Simulation summary

r2SCAN+rVV10 predicts that Cd₂SeTe in P4/nmm has an average DOS within approximately ±0.4 eV of the Fermi level of 0.269 states/eV per atom. LDA predicts that a vanadium dopant on a Nb site (site 1 of 2) in NbWS₄ in Cm (1 in 6) has an average DOS within approximately ±0.4 eV of the Fermi level of 0.375 states/eV per atom, a total spin moment per cell of 0.000 Bohr magnetons and a maximum site-projected spin moment of 0.000 Bohr magnetons. rev-vdW-DF2 predicts that Mg₂Ni₃B in R-3m has an average DOS within approximately ±0.4 eV of the Fermi level of 0.475 states/eV per atom. r2SCAN gives a Fe dopant on a Pt site in TiNb₂Pt in P4₂/mmc (1 in 8) an average DOS within approximately ±0.4 eV of the Fermi level of 0.775 states/eV per atom. r2SCAN+D3(BJ) gives AuCu₅ in P-62m an average DOS within approximately ±0.4 eV of the Fermi level of 0.293 states/eV per atom. BEEF-vdW predicts that a neutral vacant Ni site in ScNi₂Si in P6₃/mmc (32-atom cell) has an average DOS within approximately ±0.4 eV of the Fermi level of 0.572 states/eV per atom. BEEF-vdW gives a neutral vacant Co site (next to 6 Co, 3 Ni and 3 Pd) in Co₃PdNi₂ in P-6m2 (54-atom cell) an average DOS within approximately ±0.4 eV of the Fermi level of 1.168 states/eV per atom, a degree of spin polarisation around EF of -72.93 % and a maximum site-projected spin moment of 1.823 Bohr magnetons. mBEEF gives TiPt₂Ga in Pmmn an average DOS within approximately ±0.4 eV of the Fermi level of 0.517 states/eV per atom. HSE06 gives a Na dopant on a Zr site in Sc₃Zr₃MnAs₂ in P31m (1 in 9) an average DOS within approximately ±0.4 eV of the Fermi level of 0.577 states/eV per atom. r2SCAN gives Zr₃In₂Al in P4/mmm an average DOS within approximately ±0.4 eV of the Fermi level of 0.633 states/eV per atom. rev-vdW-DF2 gives ZrSnS4 in Cm an average DOS within approximately ±0.4 eV of the Fermi level of 0.174 states/eV per atom and an enthalpy of mixing ΔH_mix from the P63mc end members SnS₂ and ZrS₂ of 67.71 meV/atom. HSE06 gives a neutral Te antisite on the Ge site in Sc₇Ge₂Te₂ in Imm2 (33-atom cell) an average DOS within approximately ±0.4 eV of the Fermi level of 0.608 states/eV per atom.